amorphous Ga-Zn oxide (Ga:Zn = 5:1), H atom (neighbours Ga at 1.59 Å (which has 3 O), Ga at 1.90 Å (5 O); nearest O at 2.58 and 2.66 Å) at an O vacancy holding one H (charge 0; as H on metal; the missing O was bonded to 3 Ga; nearest metals Ga at 1.8 Å, Ga at 2.0 Å, Ga at 2.1 Å, Ga at 3.2 Å and Ga at 3.4 Å)
functional: LAK on r²SCAN geometries
remark: a learned potential made the glass; it may ionize in a larger cell; this form is never the stable one in HSE06
s-orbital spin population in the atom's PAW sphere: 0.009 electrons

amorphous In-Zn mixed oxide with a molar In-to-Zn ratio of 1:1, In atom (neighbours O at 2.07, 2.11, 2.12, 2.17 and 2.32 Å; nearest metal Zn at 3.05 Å; 4.99 Å from the defect) at an O vacancy (charge +1; the missing O was bonded to 2 In and 1 Zn; nearest metals In at 2.0 Å, Zn at 2.1 Å, In at 2.2 Å, In at 3.1 Å and In at 3.3 Å)
functional: HSE06 on r²SCAN geometries
remark: a learned potential made the glass; it may ionize in a larger cell; this form is never the stable one in HSE06
s-orbital spin population in the atom's PAW sphere: 0.002 electrons
on-site p spin magnetisation within the PAW radius: 0.001 electrons
d contribution to the atomic spin moment inside the PAW sphere: 0.001 electrons

amorphous In-Ga-Zn oxide (In:Ga:Zn = 2:1:3), Zn atom (neighbours O at 1.87, 1.88 and 1.96 Å; nearest metal Ga at 2.96 Å; 2.08 Å from the defect) at an O vacancy (charge +1; the missing O was bonded to 2 In and 2 Zn; nearest metals In at 1.9 Å, Zn at 2.1 Å, In at 2.4 Å, Zn at 2.5 Å and Zn at 3.5 Å)
functional: LAK on r²SCAN geometries
remark: a learned potential made the glass; this form is never the stable one in HSE06
s-orbital spin population in the atom's PAW sphere: 0.005 electrons
on-site p spin magnetisation within the PAW radius: 0.017 electrons
d contribution to the atomic spin moment inside the PAW sphere: 0.020 electrons

amorphous Ga-Zn mixed oxide with a molar Ga-to-Zn ratio of 1:1, Ga atom (neighbours O at 1.81, 1.84, 1.85 and 1.86 Å; nearest metal Ga at 3.05 Å; 4.64 Å from the defect) at an O vacancy (charge +1; the missing O was bonded to 2 Ga and 1 Zn; nearest metals Zn at 1.5 Å, Ga at 1.8 Å, Ga at 3.0 Å, Ga at 3.1 Å and Ga at 3.3 Å)
functional: HSE06 on r²SCAN geometries
remark: a learned potential made the glass; this form is never the stable one in HSE06
s-orbital spin population in the atom's PAW sphere: 0.001 electrons
on-site p spin magnetisation within the PAW radius: 0.002 electrons
d contribution to the atomic spin moment inside the PAW sphere: 0.000 electrons